First-principles data

Within PET-MAD-S 1.6 (machine-learned potential), KAgGa₂S₄ in No. 121 is found to have a formation energy of -0.82 eV/atom.